DFT results

Within hybrid DFT (HSE06), an In dopant on a Ga site (site 3 of 5) in orthorhombic Ga7BAs4Sb4 [#38] (1/14 substitution) (remark: doubtful: it includes the strain energy of another functional's geometry) is found to have a substitutional energy of 0.33 eV.
Ba substituting for K in KCdCO3F [P-6c2] (1 in 6) was studied in hybrid DFT (HSE06) (remark: doubtful: it includes the strain energy of another functional's geometry), where its substitutional energy equals -0.59 eV.